Computed values

Q: What does r²SCAN+D3(BJ) give for BiSbTe$_{5}$ (Cm, no. 8) (-1% uniaxial strain along [010])?
A: The atomic volume is 37.5 Å³/atom.

Q: What does DFT-r2SCAN give for AgBi$_{3}$S$_{6}$ (P-1, no. 2)?
A: The atomic volume is 24.8 Å³/atom.

Task: estimate the PET-OMat-S (machine-learned potential) result for Ga$_{2}$Te$_{3}$ (Cc, no. 9).
Answer: atomic volume 33.1 Å³/atom

Task: estimate the r²SCAN+D3(BJ)-ATM result for Cs3KAu2P2 (Pm).
Answer: atomic volume 32.9 Å³/atom

Q: What does DFT (LDA) give for CGeSi4 (Cm)?
A: The atomic volume is 16.2 Å³/atom.

Q: What does rVV10 give for CsPN$_{2}$ (Fd-3m, no. 227)?
A: The atomic volume is 14.2 Å³/atom.

Task: estimate the DFT-r2SCAN result for In5N4P (R3m) (-0.75% uniaxial strain along [0001]).
Answer: atomic volume 17.3 Å³/atom

Task: estimate the DFT (LDA) result for Au2In3 (P-3m1).
Answer: atomic volume 22.0 Å³/atom

Q: What does PET-OMat-S (machine-learned potential) give for Hf$_{2}$RhNi (P4/mmm, no. 123)?
A: The atomic volume is 16.7 Å³/atom.

Q: What does vdW-DF give for full-Heusler NbFe2Al (Fm-3m)?
A: The atomic volume is 13.4 Å³/atom.

Q: What does BEEF-vdW give for MgZrZn$_{2}$ (Amm2, no. 38)?
A: The atomic volume is 18.6 Å³/atom.

Task: estimate the PET-OMat-S (machine-learned potential) result for MgZrN$_{2}$ (R-3m, no. 166) (at 15 GPa).
Answer: atomic volume 10.8 Å³/atom